Calculated properties

PBE+D3 run on B2NP [Cm], +1.5% uniaxial strain along [010], other dimensions held finished: theoretical band gap = 0.0 eV
PET-OMAD-S (machine-learned potential) run on cubic Nb₃TiH₈ [Pm3̄m, no. 221] finished: Γ-point frequency of the computational cell's topmost phonon branch = 1285 cm-1, energy relative to the composition-weighted average of TiH₂ and NbH₂ in their Fm3̄m forms = -5.360 meV atom⁻¹
r²SCAN run on rhombohedral magnesium cyanamide [R3̄m, no. 166] finished: hole effective mass (harmonic mean over directions) = 1.168 m₀
r²SCAN run on tetragonal NbSiC [P4/nmm, no. 129] finished: mean atomic volume = 12 Å^3/atom
GFN1-xTB (tight binding) run on 2H-silicon carbide, (101̄0) in-plane biaxial strain of -0.5% finished: strain-induced change in total energy = 0.828 meV atom⁻¹, average in-plane stress (σ_xx + σ_yy)/2 (tensile > 0) = -2.349 GPa
PBEsol run on ScAg2 [I4/mmm] finished: crystallographic density D_x = 8.014 g/cc, average nearest-neighbour interatomic distance = 2.878 Å, length of lattice vector a = 3.503 Å, lattice constant c = 8.805 Å, average of the 10 shortest interatomic distances from the Ag site = 2.890 Å; vs experimental value: a = 3.519, c = 8.992 Å (MoSi2 type)
PBEsol run on hcp yttrium, (112̄0) in-plane biaxial strain of -0.75% finished: average DOS within approximately ±0.2 eV of the Fermi level = 1.920 states/eV per atom, avg. Fermi velocity v_F = 2.632 10⁵ m/s, isotropically averaged Drude plasma energy = 4.168 eV, bulk resistivity × MFP, directional mean = 9.920 10⁻¹⁶ Ω m², strain-induced change in total energy = 1.016 meV atom⁻¹, average in-plane stress (σ_xx + σ_yy)/2 (tensile > 0) = -0.672 GPa
PET-MAD-S 1.6 (machine-learned potential) run on trigonal Zr₂HfCN₂ [P3m1, no. 156] finished: elastic constant C44 = 170.8 GPa, Poisson's ratio from the Hill-averaged bulk and shear moduli = 0.215, longitudinal sound velocity v_l (polycrystalline) = 6.700 km s⁻¹, transverse acoustic velocity v_T in polycrystalline form = 4.037 km s⁻¹, θ_D from the mean sound velocity = 575.8 K
PET-MAD-S 1.6 (machine-learned potential) run on trigonal AlIn₂N₃ [P3̄m1, no. 164] finished: mean atomic volume = 11 Å^3/atom
LDA run on fcc strontium finished: bulk modulus = 14 GPa; vs experimental value: bulk modulus 12 GPa (fcc)
PBEsol run on cubic cadmium fluoride, constrained to the HgF₂ lattice finished: theoretical band gap = 2.6 eV; vs experimental value: unstrained CdF2 (Fm-3m): band gap 8.0 eV (approximate value)
r²SCAN run on cubic In₃La [Pm3̄m, no. 221], uniaxial strain ∥ [110]: +4.5% finished: mean atomic volume = 28 Å^3/atom
PBEsol run on rhombohedral perovskite lanthanum gallate finished: conduction-band effective mass = 0.50 m₀
PBEsol run on trigonal Ga₃Ni₂ [P3̄m1, no. 164] finished: average DOS within approximately ±0.2 eV of the Fermi level = 0.276 states/eV per atom, shear modulus (VRH average) = 73.32 GPa, E_Hill = 187.9 GPa, elastic constant C11 = 233.2 GPa, elastic constant C12 = 95.04 GPa, elastic constant C13 = 86.08 GPa
PBEsol run on defect chalcopyrite mercury gallium telluride finished: θ_D from the mean sound velocity = 174.0 K
PBEsol run on half-Heusler TiCoSb [F-43m], +1.2% biaxial strain in the (001) plane finished: static relative permittivity = 31